Calculated properties

VW (space group Cmmm, #65) / PBE (remark: doubtful) / density of states within about 0.4 eV of the Fermi level 0.877 states/eV per atom
TbLaCo₄ (space group F4̄3m, #216) / PBEsol / density of states within about 0.4 eV of the Fermi level 2.112 states/eV per atom / spin polarisation near the Fermi level -61.42 % / largest spin moment on one atom 5.844 μB
Hf₃TaTi₄Si₈ (space group Pm, #6) / WC / density of states within about 0.4 eV of the Fermi level 0.388 states/eV per atom
Ti₄GeSi₇ (space group C2, #5), gallium on the silicon site (Ga_Si) (site 1 of 5), doped with 14.3% gallium / MS2 / density of states within about 0.4 eV of the Fermi level 0.424 states/eV per atom
SnC₃Si₁₂ (space group I4̄m2, #119) / r²SCAN / density of states within about 0.4 eV of the Fermi level 0.149 states/eV per atom / energy of mixing from SnSi3 and CSi3 in the P-4m2 structure 141.9 meV/atom
ZrVN₂ (space group P3̄m1, #164), at a (0001) biaxial strain of -4.5%, indices referred to the ordered structure's axes / PBEsol / density of states within about 0.4 eV of the Fermi level 0.530 states/eV per atom
LaAuSn (space group P6₃mc, #186), lithium on the gold site (Li_Au), 25% Li doping, +1.2% biaxial strain in the (0001) plane / r²SCAN / density of states within about 0.4 eV of the Fermi level 0.179 states/eV per atom
WGe₂ (space group I4/mmm, #139), molybdenum on the tungsten site (Mo_W), 1 of 9 replaced / PBEsol / density of states within about 0.4 eV of the Fermi level 0.268 states/eV per atom
ZrTi3Si4 (space group Cmc21), Al substituting for Si (site 3 of 3), 1 in 16 / AM05 / density of states within about 0.4 eV of the Fermi level 0.425 states/eV per atom
WSiC2 (space group P3m1), neutral W vacancy (site 1 of 2), under -0.5% of biaxial strain in the (0001) plane (on the ordered crystal's own axes), 32-atom cell / PW91 / density of states within about 0.4 eV of the Fermi level 0.356 states/eV per atom
GaInSb2 (space group P3m1) / PBE / density of states within about 0.4 eV of the Fermi level 0.051 states/eV per atom
rock-salt HfN (space group Fm3̄m, #225) / PBEsol / density of states within about 0.4 eV of the Fermi level 0.315 states/eV per atom
HfTa₂C₃ (space group Immm, #71), neutral tantalum-site vacancy (V_Ta), cell size N_atoms = 30 / vdW-DF-C09 / density of states within about 0.4 eV of the Fermi level 0.237 states/eV per atom
AuAl (space group P2₁/m, #11), (010) surface plane, film thickness 7.0 Å / PBEsol / density of states within about 0.4 eV of the Fermi level 0.336 states/eV per atom
Ti3AlC (space group R-3m), B substituting for C, 1 in 7 / PBEsol / density of states within about 0.4 eV of the Fermi level 0.627 states/eV per atom
MoVS₂Se₂ (space group P3m1, #156), phosphorus on the selenium site (P_Se) (next to 3 Mo), 1 of 8 replaced / LDA / density of states within about 0.4 eV of the Fermi level 0.465 states/eV per atom / spin polarisation near the Fermi level -13.32 % / net spin moment of the cell 2.761 μB / largest spin moment on one atom 0.788 μB